compound  system  method  remark  initial-state Bader charge of Al (no core hole) [e]  Bader charge on Al in the core-hole state, including the charge of the hole [e]
amorphous Al2O3 with 7.2 OH groups/nm²  surface Al atom (bonded to 4 O; 3.0 Å below the adsorbate-free surface's top heavy atom) beside reacted W(NtBu)2(NMe2)2 (turned into C12H31N4W (with H from the slab, on O)), coverage 0.45 per nm²  r2SCAN on r2SCAN+rVV10 geometries  one small patch, and a learned potential made the glass; the surface is metastable, as it has a lower form; other products may be lower  2.48  2.94